crystal	space group	system	theory	remark	result
reaction Ir(Me-amd)(CO)2* → Ir(Me-amd)(CO)* + CO* on Ir(111) precovered with 5.0 C2H5 per nm²	-	1.61 nm² cell, Me-amd: N,N'-dimethylacetamidinate	rev-vdW-DF2	-	Ir-C separation at the saddle point for the dissociating bond 2.25 Å; ν‡ (magnitude of the imaginary frequency, fixed slab) 248 cm-1; net adsorbate charge at the transition state from Bader analysis -0.31 e; ZPE correction to E_a,fwd -0.05 eV
reaction Ti(NH3)CpCl* → TiCpCl* + NH3* on N/Ti-terminated TiN(100)	-	-	RPBE//rev-vdW-DF2	this method puts whole depositions too far uphill	reaction energy relative to isolated adsorbed species, without coadsorbate interactions -0.32 eV
monoclinic HfO₂(-111) bearing 2.3 terminal OH and 2.3 bridging OH per nm² (hydroxylated)	-	reaction O-H* + O-WF5* → (O)2WF4* + HF (later ligand exchange; following O-H* + WF6 → O-WF5* + HF; the grafted W is bonded to two O of the surface), periodic cell with a 1.31 nm² cross section	rev-vdW-DF2//r2SCAN+rVV10	not checked against measurements	energy of reaction including desorption of the gaseous product 1.83 eV; surface reaction energy before desorption of the gaseous product 1.22 eV; desorption energy of the gas-phase product 0.60 eV
uncovered (110) face of tungsten	-	N atom (bonded to N and O, and to 2 W of the surface) of intact adsorbed N2O, adsorption density 0.88 nm⁻²	RPBE ΔSCF on r2SCAN+rVV10 geometries	its lab check passed, but had no case like this; at best metastable, as a reacted form is lower	N 1s core-level binding energy (CLBE, Fermi-level reference, aligned to one measured peak) 399.91 eV
amorphous In-Zn oxide (In:Zn = 2:1)	-	In atom (bonded to 6 O; 3.04 Å from the defect) at an O vacancy holding one H (charge -1; as H on metal; the missing O was bonded to 3 In; nearest metals In at 1.8 Å, In at 2.1 Å, In at 2.7 Å, In at 3.5 Å and In at 3.6 Å)	HSE06 on r2SCAN geometries	such values missed their lab check, which had only other elements; a learned potential made the glass; it may ionize in a larger cell; metals trap two of the electrons, and in HSE06 such forms are almost never as stable as charge +1	C_Q(¹¹⁵In) -259 MHz
CH₃OH* → CH₂OH* + H* over Mo(110) carrying 1.1 PhMe/nm²	-	simulation cell of 1.75 nm² in the surface plane	harmonic transition-state theory on rev-vdW-DF2	this method missed its lab check on clean surfaces' barriers	log10 of the rate constant of the forward reaction in s⁻¹ at 200 °C 6.2; log10 of the rate constant of the forward reaction in s⁻¹ at 300 °C 7.1; log10 of the rate constant of the forward reaction in s⁻¹ at 400 °C 7.8; log10(k_rev/s⁻¹) at 300 °C, per site at unit coverages 3.0
interstitial of Ti within the atomic layer of free-standing single-layer TiS₃	-	-	r2SCAN+rVV10 with spin–orbit coupling	depends on the cell's size; a carrier spreads over the cell; the same atoms are lower as another defect; such values missed their lab check	(+2/+1) thermodynamic transition level above the valence band edge -0.31 eV; (+2/+1) thermodynamic transition level below the conduction band edge 0.83 eV; charge-state transition energy E(+2/+1) on the absolute vacuum scale -5.90 eV
hexagonal La₂O₃	-	pair made of a Sr atom occupying a La lattice site and a Hf atom occupying a La lattice site (Sr_La–Hf_La), charge +1, spin 1/2, about C1 symmetry, nucleus: La with 7 O at 2.34 to 2.77 Å, 2.67 Å from the atom with the most spin	PBEsol on HSE06 geometries	a lower, rearranged state exists	net spin within the atom's Voronoi cell -0.003 electrons
bare (010) surface of NiSi (space group Pnma, b < a and b < c)	-	F atom (bonded to S, and to Ni of the surface) of intact adsorbed SF4, adsorption density 0.89 nm⁻²	r2SCAN ΔSCF on r2SCAN+rVV10 geometries	its lab check passed, but had no case like this; the thin slab distorts; the surface is metastable, as it has a lower form; at best metastable, as a reacted form is lower	F 1s core-level binding energy (CLBE, Fermi-level reference, aligned to one measured peak) 683.90 eV
β-Si₃N₄	P6₃/m, hexagonal	pair made of H at an interstitial site and a N-site vacancy (Hᵢ–V_N), N site with 3 Si ligands, mean bond length 1.74 Å, net spin moment 0 μB when the charge is 0 and 1 μB when it is -1, metastable geometry at charge 0	DD-r2SCAN	one charge is never the lowest (negative U); one vibration describes it poorly; such barriers missed their lab check, and real ones can be far lower	electron capture barrier from Marcus theory (initial charge state 0) 0.16 eV; ΔE_b for h⁺ capture (Marcus), initial charge state -1 1.46 eV
amorphous In-Ga-Zn-O (In:Ga:Zn = 3:1:1)	-	In atom (bonded to 5 O; 3.36 Å from the defect) at interstitial H (charge -1; as a hydroxyl; nearest metals Ga at 2.4 Å, Ga at 2.4 Å, In at 3.0 Å, In at 3.0 Å and Zn at 3.3 Å)	HSE06 on r2SCAN geometries	such values missed their lab check, which had only other elements; a learned potential made the glass; metals trap two of the electrons, and in HSE06 such forms are almost never as stable as charge +1; includes a lasting rearrangement of the glass	C_Q(¹¹⁵In) 130 MHz
hydroxylated α-Al₂O₃(0001) slab carrying 15.3 bridging OH groups per square nanometer of surface	-	N atom (in a molecule with no bond to the surface; bonded to 2 N; accepting an H bond from O) of intact adsorbed benzotriazole, adsorption density 0.73 nm⁻²	PBEsol ΔSCF on r2SCAN+rVV10 geometries	its lab check passed, but had no case like this	binding energy E_b of the nitrogen 1s level with respect to the vacuum level of the surface without adsorbates (calibrated to one measured line) 404.95 eV
short-circuited RuAl(110)/Hf₀.₅Zr₀.₅O₂(001)/RuAl(110) capacitor with a ferroelectric Pca2_1 film	-	8 cation planes thick, ordered alloy, CsCl-type RuAl strained to fit the film, abrupt single-domain model, polarization counted from cubic fluorite, with 1 O removed for each outermost cation at its top interface, polarized toward the top interface	PBEsol on r2SCAN+rVV10 geometries	not checked against measurements; a band edge may be pinned at the Fermi level	change in electron barrier height at the top interface relative to the stoichiometric interface -1.17 eV
reaction Ni(acac)2(g) → Ni(s) + 3 C2H4(g) + 4 CO(g) + H2(g)	-	acac: acetylacetonate	r2SCAN+rVV10//rev-vdW-DF2	this method missed its lab check, putting depositions too far uphill	electronic reaction energy ΔE_r 7.72 eV; ΔG at 200 °C with each gas at 1 bar 1.79 eV; ΔG at 300 °C with each gas at 1 bar 0.71 eV; ΔG at 400 °C with each gas at 1 bar -0.37 eV
Si	-	pair made of O at an interstitial site and an Au substitutional (Oᵢ–Au_Si), total magnetic moment 1 μB for q = 0 and 0 μB for q = -1	HSE06 + one-dimensional multiphonon theory	other routes probably dominate; such values missed their lab check badly, and real capture can be far faster	electron trapping cross-section at 300 K, direct multiphonon mechanism, trap charge 0 before capture 6.4e-19 cm²; electron trapping cross-section at 150 K, direct multiphonon mechanism, trap charge 0 before capture 3.4e-20 cm²; electron trapping cross-section at 450 K, direct multiphonon mechanism, trap charge 0 before capture 3e-18 cm²; electron trapping coefficient at 300 K via direct multiphonon emission, trap charge state 0 prior to capture 1.3e-11 cm³/s; thermal activation energy of σ_n near 300 K, electron capture at q = 0 0.11 eV
gas-phase oxidative addition Cu(acac) + N2H4 → Cu(acac)(NH2)2	-	acac: acetylacetonate	ωB97M-V//ωB97X-D3(BJ)	this method missed its lab check on activation energies; spin-contaminated	singlet TS enthalpy relative to isolated reactants (T = 298 K) 49.4 kJ mol⁻¹
gas-phase ligand exchange Rh(hfac)(CO)2 + Si2H6 → RhH(CO)2 + CF3C(O)CHC(CF3)OSiH2SiH3	-	hfac: hexafluoroacetylacetonate	transition-state theory with Eckart tunneling on PW6B95-D3(BJ)//ωB97X-D3(BJ)	not checked against measurements	base-10 logarithm of the limiting high-pressure rate constant k_∞ in cm³ molecule⁻¹ s⁻¹ at 100 °C -29.9; base-10 logarithm of the limiting high-pressure rate constant k_∞ in cm³ molecule⁻¹ s⁻¹ at 200 °C -26.7; base-10 logarithm of the limiting high-pressure rate constant k_∞ in cm³ molecule⁻¹ s⁻¹ at 300 °C -24.6; base-10 logarithm of the limiting high-pressure rate constant k_∞ in cm³ molecule⁻¹ s⁻¹ at 400 °C -23.1
monoclinic ZrO₂	P2₁/c, monoclinic	Ir atom occupying a Zr lattice site (Ir_Zr), total magnetic moment 2 μB for q = +1 and 1 μB for q = 0	r2SCAN meta-GGA	the spin is unsure; such values missed their lab check	Franck–Condon relaxation energy in charge state +1 after a vertical transition from charge state 0 0.72 eV; electron–phonon coupling strength (Huang–Rhys factor) in charge state +1, from the geometry of charge state 0 15; effective phonon energy ħΩ in charge state +1, along the +1/0 configuration coordinate 39 meV; Franck–Condon relaxation energy in charge state 0 after a vertical transition from charge state +1 0.76 eV; electron–phonon coupling strength (Huang–Rhys factor) in charge state 0, from the geometry of charge state +1 16; effective phonon energy ħΩ in charge state 0, along the +1/0 configuration coordinate 38 meV
zinc-blende ZnS(110), with one H2S for each top Zn, a third of them split into SH and H	-	band of the S-H stretch of weakly hydrogen-bonded SH bonded to three Zn (one mode per cell) at the reacting site before the step S-H* + HfCl4 → S-HfCl3* + HCl, 1.2 nm² cell	rev-vdW-DF2	-	mean length of the bonds involved in the stretch 1.366 Å
uncovered (110) face of tantalum	-	F atom (bonded to 3 Ta of the surface; one of 4 alike) of reacted hexafluorobutadiene (split into 4 × F (on Ta) and C4F2 (on Ta)), adsorption density 0.81 nm⁻²	RPBE ΔSCF on r2SCAN+rVV10 geometries	not checked against measurements; other products may be lower	core-level F 1s binding-energy shift (relative to F bonded to C in gaseous C4F6, a weighted mean over 6 such atoms, after adding the adsorbate-free surface's work function) -4.38 eV
an O vacancy near the interface of Al2O3 on Si(001)	-	0.5 Å into the amorphous Al2O3 from interface 2, the lower (001) face of Si against Al2O3, at a site bonded to 1 Al + 1 Si	HSE06 hybrid DFT	one site in one model; includes a wider rearrangement of the stack; not converged with the cell's size; a lower structure may be missing; this method missed its lab check	U_eff = E(q+1) + E(q−1) − 2E(q) at q = +1 -1.57 eV
amorphous In-Zn oxide (In:Zn = 5:1)	-	In atom (with a share of the trapped electrons; neighbours O at 2.06, 2.21, 2.22 and 2.24 Å; nearest metal In at 3.01 Å; 1.94 Å from the defect) at an O vacancy (charge 0; the missing O was bonded to 3 In; nearest metals In at 1.8 Å, In at 1.9 Å, In at 2.4 Å, Zn at 3.0 Å and In at 3.8 Å)	r2SCAN meta-GGA	such values missed their lab check, which had only other elements; a learned potential made the glass	C_Q(¹¹⁵In) -138 MHz; electric-field-gradient (EFG) asymmetry η 0.66
zinc-blende GaAs	F-43m	B on Ga's site next to interstitial H, charge -1, C3v symmetry, local vibrational mode: the highest of 4, mainly a stretch of B-H	r2SCAN meta-GGA	-	harmonic wavenumber 2454 cm-1; harmonic wavenumber for a supercell of 64 lattice sites with single-k-point sampling 2449 cm-1; ω_harm (defect H → D) 1803 cm-1; harmonic vibrational frequency with the defect's ¹¹B replaced by ¹⁰B 2463 cm-1
Ta at the coincidence interface of Ru(0001) with N-terminated WC-type TaN(0001)	-	one solute atom per 1.01 nm², matched at 16:13 surface cells, rotated by 13.9°, TaN strained by 2.2% and 2.2%	r2SCAN meta-GGA	this method missed its lab check; an idealized interface, with no sites tried inside the TaN; the fracture surfaces are metastable	effect of solute on work of separation, per solute atom, Rice-Wang (positive = cohesion-enhancing, negative = embrittling), Ru-side fracture surface carrying the solute 1.29 eV; solute-induced change in work of separation, with the solute on the Ru side after fracture 0.20 J/m²